near-interfacial V_O defect with one N atom added, a-La2O3 on a-SiO2, 1.8 Å into the amorphous La2O3 from interface 1 by HSE (remark: one site in one model; this method missed its lab check) → isotropic N-14 hyperfine coupling of the atom with the most spin (charge state +2) 23.6 MHz
V_Ga near the SiO2/(1-100)-oriented GaN interface, 4.3 Å into the GaN from interface 2, at a site bonded to 4 N by HSE (remark: one site in one model; this method missed its lab check) → isotropic N-14 hyperfine coupling of the atom with the most spin (charge state -2) 38.3 MHz
Se atom replacing the N of an N dangling bond backed by two Si, near the Si3N4 interface on polar Al0.25Ga0.75N faces, 3.3 Å into the amorphous Si3N4 from interface 1, the metal face, (0001), of Al0.25Ga0.75N against Si3N4 by HSE (remark: one site in one model; this method missed its lab check) → isotropic N-14 hyperfine coupling of the atom with the most spin (charge state +1) 16.4 MHz
interfacial N dangling bond backed by three Ga, with F added, in SiO2 on the polar faces of Al0.25Ga0.75N, 1.1 Å into the Al0.25Ga0.75N from interface 2, the N face, (000-1), of Al0.25Ga0.75N against SiO2 by HSE (remark: one site in one model; the passivant also bonds to other atoms; this method missed its lab check) → isotropic N-14 hyperfine coupling of the atom with the most spin (charge state +1) 43.6 MHz
Ga-site vacancy with 3 H atoms added, near the interface of Al2SiO5 on (0001) GaN, 3.5 Å into the GaN from interface 1, the Ga face, (0001), of GaN against Al2SiO5 by HSE (remark: one site in one model; its depth differs with its charge; this method missed its lab check) → isotropic N-14 hyperfine coupling of the atom with the most spin (charge state +4) 18.4 MHz
C_i defect near the interface of nitrided SiO2 on the (11-20) face of 4H-SiC, 0.9 Å into the 4H-SiC from interface 2, bonded to 1 C + 2 Si at charge +2, bonded to 4 Si at charge -2 by HSE (remark: one site in one model; the defect moves or rebonds away from this site; this method missed its lab check) → isotropic N-14 hyperfine coupling of the atom with the most spin (charge state +1) 22.7 MHz
O vacancy with 2 N in place of 2 O beside it near the interface of monoclinic HfO2(001) on amorphous SiO2, 0.7 Å into the monoclinic HfO2 from interface 1 by HSE (remark: one site in one model; this method missed its lab check) → isotropic N-14 hyperfine coupling of the atom with the most spin (charge state +3) 40.9 MHz
N_O defect near the interface between amorphous HfO2 and the amorphous InGaZn4O7 beneath it, 2.8 Å into the amorphous HfO2 from interface 2, at a site bonded to 3 Hf + 1 Zn by HSE (remark: one site in one model; this method missed its lab check) → isotropic N-14 hyperfine coupling of the atom with the most spin (charge state 0) 38.6 MHz